Calculated properties

When CH<sub>3</sub>I adsorbed on the Co/Si-terminated CoSi(100) surface is calculated with detailed balance with unit sticking on RPBE//rev-vdW-DF2 (remark: the same calculation in rev-vdW-DF2 missed its lab check on binding energies), the log₁₀ of the desorption rate coefficient in s⁻¹ at 200 °C is 12.0, the log₁₀ of the desorption rate coefficient in s⁻¹ at 300 °C is 12.5 and the log₁₀ of the desorption rate coefficient in s⁻¹ at 400 °C is 12.8. When CH<sub>3</sub>N(CH<sub>3</sub>)CH<sub>2</sub>CH<sub>2</sub>NCH<sub>2</sub> adsorbed on the Ni/Si-terminated NiSi(111) surface is calculated with detailed balance with unit sticking on r2SCAN+rVV10//rev-vdW-DF2 (remark: the same calculation in rev-vdW-DF2 missed its lab check on binding energies), the log₁₀ of the desorption rate coefficient in s⁻¹ at 200 °C is -12.9, the log₁₀ of the desorption rate coefficient in s⁻¹ at 300 °C is -7.1 and the log₁₀ of the desorption rate coefficient in s⁻¹ at 400 °C is -3.0. When CH3 adsorbed on Ru(10-11) is calculated with detailed balance with unit sticking on r2SCAN+rVV10//rev-vdW-DF2 (remark: the same calculation in rev-vdW-DF2 missed its lab check on binding energies), the log₁₀ of the desorption rate coefficient in s⁻¹ at 200 °C is -11.1, the log₁₀ of the desorption rate coefficient in s⁻¹ at 300 °C is -6.3 and the log₁₀ of the desorption rate coefficient in s⁻¹ at 400 °C is -2.9. When HCl adsorbed on the Si-terminated (112) surface of tetragonal MoSi<sub>2</sub> is calculated with detailed balance with unit sticking on r2SCAN+rVV10//rev-vdW-DF2 (remark: the same calculation in rev-vdW-DF2 missed its lab check on binding energies), the log₁₀ of the desorption rate coefficient in s⁻¹ at 200 °C is 11.3, the log₁₀ of the desorption rate coefficient in s⁻¹ at 300 °C is 11.7 and the log₁₀ of the desorption rate coefficient in s⁻¹ at 400 °C is 12.0. We ran detailed balance with unit sticking on rev-vdW-DF2 on CH3N(CH3)CHCHN(CH3)CH3 adsorbed on Ni-terminated δ-Ni2Si(100) (axes b < a < c) (remark: this method missed its lab check on binding energies) and found that its log₁₀ of the desorption rate coefficient in s⁻¹ at 200 °C is -6.1, its log₁₀ of the desorption rate coefficient in s⁻¹ at 300 °C is -1.7 and its log₁₀ of the desorption rate coefficient in s⁻¹ at 400 °C is 1.3. We ran detailed balance with unit sticking on rev-vdW-DF2 on MoOCl<sub>2</sub> on Si-terminated Mo<sub>3</sub>Si(110) (remark: this method missed its lab check on binding energies; some starts fell apart, so it may be short-lived) and found that its log₁₀ of the desorption rate coefficient in s⁻¹ at 200 °C is -21.4, its log₁₀ of the desorption rate coefficient in s⁻¹ at 300 °C is -14.4 and its log₁₀ of the desorption rate coefficient in s⁻¹ at 400 °C is -9.5. When the cyclic fragment cyclo[CH(CH<sub>3</sub>)CH<sub>2</sub>CH<sub>2</sub>CH<sub>2</sub>CH<sub>2</sub>] on the Si-terminated PtSi(011) slab (cell axes b < a < c) is calculated with detailed balance with unit sticking on rev-vdW-DF2 (remark: this method missed its lab check on binding energies), the log₁₀ of the desorption rate coefficient in s⁻¹ at 200 °C is 11.4, the log₁₀ of the desorption rate coefficient in s⁻¹ at 300 °C is 12.2 and the log₁₀ of the desorption rate coefficient in s⁻¹ at 400 °C is 12.7. We ran detailed balance with unit sticking on r2SCAN+rVV10//rev-vdW-DF2 on the MoO<sub>2</sub>Br<sub>2</sub>/Mo(321) adsorption system (remark: the same calculation in rev-vdW-DF2 missed its lab check on binding energies; some starts fell apart, so it may be short-lived) and found that its log₁₀ of the desorption rate coefficient in s⁻¹ at 200 °C is -57.3, its log₁₀ of the desorption rate coefficient in s⁻¹ at 300 °C is -44.2 and its log₁₀ of the desorption rate coefficient in s⁻¹ at 400 °C is -35.0. We ran detailed balance with unit sticking on r2SCAN+rVV10//rev-vdW-DF2 on IrF<sub>4</sub> adsorbed on the Al/Ir-terminated IrAl(110) surface (remark: the same calculation in rev-vdW-DF2 missed its lab check on binding energies) and found that its log₁₀ of the desorption rate coefficient in s⁻¹ at 200 °C is -35.4, its log₁₀ of the desorption rate coefficient in s⁻¹ at 300 °C is -26.1 and its log₁₀ of the desorption rate coefficient in s⁻¹ at 400 °C is -19.6. When the N<sub>2</sub>/Rh(211) adsorption system is calculated with detailed balance with unit sticking on optB88-vdW//rev-vdW-DF2 (remark: the same calculation in rev-vdW-DF2 missed its lab check on binding energies), the log₁₀ of the desorption rate coefficient in s⁻¹ at 200 °C is 6.9, the log₁₀ of the desorption rate coefficient in s⁻¹ at 300 °C is 8.2 and the log₁₀ of the desorption rate coefficient in s⁻¹ at 400 °C is 9.2. When AlH2(N(CH3)2) adsorbed on Al-terminated θ-CuAl2(001) is calculated with detailed balance with unit sticking on RPBE//rev-vdW-DF2 (remark: the same calculation in rev-vdW-DF2 missed its lab check on binding energies; some starts fell apart, so it may be short-lived), the log₁₀ of the desorption rate coefficient in s⁻¹ at 200 °C is 3.7, the log₁₀ of the desorption rate coefficient in s⁻¹ at 300 °C is 6.2 and the log₁₀ of the desorption rate coefficient in s⁻¹ at 400 °C is 7.9. When PF<sub>3</sub> adsorbed on Si-terminated IrSi(011) (axes b < a < c) is calculated with detailed balance with unit sticking on RPBE//rev-vdW-DF2 (remark: the same calculation in rev-vdW-DF2 missed its lab check on binding energies), the log₁₀ of the desorption rate coefficient in s⁻¹ at 200 °C is 10.1, the log₁₀ of the desorption rate coefficient in s⁻¹ at 300 °C is 11.2 and the log₁₀ of the desorption rate coefficient in s⁻¹ at 400 °C is 11.9. When Si-terminated TaSi<sub>2</sub>(10-12) slab with adsorbed cyclo[CH(SiCl<sub>3</sub>)CHCHCHCH] is calculated with detailed balance with unit sticking on r2SCAN+rVV10//rev-vdW-DF2 (remark: the same calculation in rev-vdW-DF2 missed its lab check on binding energies), the log₁₀ of the desorption rate coefficient in s⁻¹ at 200 °C is 4.1, the log₁₀ of the desorption rate coefficient in s⁻¹ at 300 °C is 6.7 and the log₁₀ of the desorption rate coefficient in s⁻¹ at 400 °C is 8.5. When atomic Cl adsorbed on Si-terminated C54-TiSi2(111) is calculated with detailed balance with unit sticking on rev-vdW-DF2 (remark: this method missed its lab check on binding energies), the log₁₀ of the desorption rate coefficient in s⁻¹ at 200 °C is -20.5, the log₁₀ of the desorption rate coefficient in s⁻¹ at 300 °C is -14.5 and the log₁₀ of the desorption rate coefficient in s⁻¹ at 400 °C is -10.3. When adsorbed F atom on W(110) is calculated with detailed balance with unit sticking on RPBE//rev-vdW-DF2 (remark: the same calculation in rev-vdW-DF2 missed its lab check on binding energies), the log₁₀ of the desorption rate coefficient in s⁻¹ at 200 °C is -33.3, the log₁₀ of the desorption rate coefficient in s⁻¹ at 300 °C is -25.0 and the log₁₀ of the desorption rate coefficient in s⁻¹ at 400 °C is -19.1. We ran detailed balance with unit sticking on rev-vdW-DF2 on adsorbed HCN on the silicon-terminated (210) surface of TiSi (indexed with b < c < a) (remark: this method missed its lab check on binding energies) and found that its log₁₀ of the desorption rate coefficient in s⁻¹ at 200 °C is -1.8, its log₁₀ of the desorption rate coefficient in s⁻¹ at 300 °C is 1.5 and its log₁₀ of the desorption rate coefficient in s⁻¹ at 400 °C is 3.8. We ran detailed balance with unit sticking on optB88-vdW//rev-vdW-DF2 on Al(CH3CH(CH2)CH3)2(N(CH3)2) adsorbed on Al-terminated Al3Ti(110) (remark: the same calculation in rev-vdW-DF2 missed its lab check on binding energies) and found that its log₁₀ of the desorption rate coefficient in s⁻¹ at 200 °C is -0.7, its log₁₀ of the desorption rate coefficient in s⁻¹ at 300 °C is 2.7 and its log₁₀ of the desorption rate coefficient in s⁻¹ at 400 °C is 5.2. When the Al(CH<sub>3</sub>)<sub>2</sub>I/Cu(111) adsorption system is calculated with detailed balance with unit sticking on rev-vdW-DF2 (remark: this method missed its lab check on binding energies), the log₁₀ of the desorption rate coefficient in s⁻¹ at 200 °C is 0.1, the log₁₀ of the desorption rate coefficient in s⁻¹ at 300 °C is 3.0 and the log₁₀ of the desorption rate coefficient in s⁻¹ at 400 °C is 5.0. When CH3Cl adsorbed on Co(0001) is calculated with detailed balance with unit sticking on optB88-vdW//rev-vdW-DF2 (remark: the same calculation in rev-vdW-DF2 missed its lab check on binding energies), the log₁₀ of the desorption rate coefficient in s⁻¹ at 200 °C is 10.1, the log₁₀ of the desorption rate coefficient in s⁻¹ at 300 °C is 10.9 and the log₁₀ of the desorption rate coefficient in s⁻¹ at 400 °C is 11.4. We ran detailed balance with unit sticking on RPBE//rev-vdW-DF2 on CO adsorbed on the Si-terminated (112) surface of tetragonal WSi<sub>2</sub> (remark: the same calculation in rev-vdW-DF2 missed its lab check on binding energies) and found that its log₁₀ of the desorption rate coefficient in s⁻¹ at 200 °C is 12.5, its log₁₀ of the desorption rate coefficient in s⁻¹ at 300 °C is 13.1 and its log₁₀ of the desorption rate coefficient in s⁻¹ at 400 °C is 13.4. When Al(C<sub>2</sub>H<sub>5</sub>)<sub>3</sub> adsorbed on the Al/Co-terminated CoAl(110) surface is calculated with detailed balance with unit sticking on rev-vdW-DF2 (remark: this method missed its lab check on binding energies; some starts fell apart, so it may be short-lived), the log₁₀ of the desorption rate coefficient in s⁻¹ at 200 °C is 1.0, the log₁₀ of the desorption rate coefficient in s⁻¹ at 300 °C is 4.0 and the log₁₀ of the desorption rate coefficient in s⁻¹ at 400 °C is 6.1. When AlH(CH3)F adsorbed on Al-terminated Al3Ta(110) is calculated with detailed balance with unit sticking on RPBE//rev-vdW-DF2 (remark: the same calculation in rev-vdW-DF2 missed its lab check on binding energies), the log₁₀ of the desorption rate coefficient in s⁻¹ at 200 °C is 3.3, the log₁₀ of the desorption rate coefficient in s⁻¹ at 300 °C is 5.8 and the log₁₀ of the desorption rate coefficient in s⁻¹ at 400 °C is 7.5. We ran detailed balance with unit sticking on rev-vdW-DF2 on the CH<sub>3</sub>NCH<sub>2</sub>/Ni(111) adsorption system (remark: this method missed its lab check on binding energies) and found that its log₁₀ of the desorption rate coefficient in s⁻¹ at 200 °C is 4.0, its log₁₀ of the desorption rate coefficient in s⁻¹ at 300 °C is 6.3 and its log₁₀ of the desorption rate coefficient in s⁻¹ at 400 °C is 8.0. When SiBr4 adsorbed on Si-terminated ZrSi2(021) (axes c < a < b) is calculated with detailed balance with unit sticking on rev-vdW-DF2 (remark: this method missed its lab check on binding energies), the log₁₀ of the desorption rate coefficient in s⁻¹ at 200 °C is 11.9, the log₁₀ of the desorption rate coefficient in s⁻¹ at 300 °C is 12.7 and the log₁₀ of the desorption rate coefficient in s⁻¹ at 400 °C is 13.1. When NH<sub>3</sub> on Si-terminated MnP-type RhSi(011), axes b < a < c is calculated with detailed balance with unit sticking on rev-vdW-DF2 (remark: this method missed its lab check on binding energies), the log₁₀ of the desorption rate coefficient in s⁻¹ at 200 °C is 4.2, the log₁₀ of the desorption rate coefficient in s⁻¹ at 300 °C is 6.1 and the log₁₀ of the desorption rate coefficient in s⁻¹ at 400 °C is 7.4. When CH<sub>3</sub> on Si-terminated CoSi<sub>2</sub>(111) is calculated with detailed balance with unit sticking on RPBE//rev-vdW-DF2 (remark: the same calculation in rev-vdW-DF2 missed its lab check on binding energies), the log₁₀ of the desorption rate coefficient in s⁻¹ at 200 °C is -2.5, the log₁₀ of the desorption rate coefficient in s⁻¹ at 300 °C is 0.7 and the log₁₀ of the desorption rate coefficient in s⁻¹ at 400 °C is 3.0. We ran detailed balance with unit sticking on RPBE//rev-vdW-DF2 on SiCl<sub>2</sub> on Si-terminated NiSi<sub>2</sub>(111) (remark: the same calculation in rev-vdW-DF2 missed its lab check on binding energies) and found that its log₁₀ of the desorption rate coefficient in s⁻¹ at 200 °C is 5.2, its log₁₀ of the desorption rate coefficient in s⁻¹ at 300 °C is 7.1 and its log₁₀ of the desorption rate coefficient in s⁻¹ at 400 °C is 8.5. When CH<sub>3</sub>Cl on N-terminated ε-TaN(10-11) is calculated with detailed balance with unit sticking on optB88-vdW//rev-vdW-DF2 (remark: the same calculation in rev-vdW-DF2 missed its lab check on binding energies), the log₁₀ of the desorption rate coefficient in s⁻¹ at 200 °C is 3.4, the log₁₀ of the desorption rate coefficient in s⁻¹ at 300 °C is 5.5 and the log₁₀ of the desorption rate coefficient in s⁻¹ at 400 °C is 6.8. When cyclo-CH<sub>2</sub>CH<sub>2</sub>CH<sub>2</sub>CH<sub>2</sub>CH<sub>2</sub>CH<sub>2</sub> adsorbed on Ir(211) is calculated with detailed balance with unit sticking on r2SCAN+rVV10//rev-vdW-DF2 (remark: the same calculation in rev-vdW-DF2 missed its lab check on binding energies), the log₁₀ of the desorption rate coefficient in s⁻¹ at 200 °C is 4.1, the log₁₀ of the desorption rate coefficient in s⁻¹ at 300 °C is 6.1 and the log₁₀ of the desorption rate coefficient in s⁻¹ at 400 °C is 7.4. When SiCl3OCH3 adsorbed on Si-terminated NbSi2(10-12) is calculated with detailed balance with unit sticking on rev-vdW-DF2 (remark: this method missed its lab check on binding energies), the log₁₀ of the desorption rate coefficient in s⁻¹ at 200 °C is 12.2, the log₁₀ of the desorption rate coefficient in s⁻¹ at 300 °C is 12.9 and the log₁₀ of the desorption rate coefficient in s⁻¹ at 400 °C is 13.4. We ran detailed balance with unit sticking on r2SCAN+rVV10//rev-vdW-DF2 on CH<sub>3</sub>NCH<sub>2</sub> on Al-terminated RuAl(100) (remark: the same calculation in rev-vdW-DF2 missed its lab check on binding energies) and found that its log₁₀ of the desorption rate coefficient in s⁻¹ at 200 °C is 1.7, its log₁₀ of the desorption rate coefficient in s⁻¹ at 300 °C is 4.5 and its log₁₀ of the desorption rate coefficient in s⁻¹ at 400 °C is 6.4. We ran detailed balance with unit sticking on r2SCAN+rVV10//rev-vdW-DF2 on CH2CCH2 adsorbed on Pt(111) (remark: the same calculation in rev-vdW-DF2 missed its lab check on binding energies) and found that its log₁₀ of the desorption rate coefficient in s⁻¹ at 200 °C is -11.6, its log₁₀ of the desorption rate coefficient in s⁻¹ at 300 °C is -6.5 and its log₁₀ of the desorption rate coefficient in s⁻¹ at 400 °C is -2.9.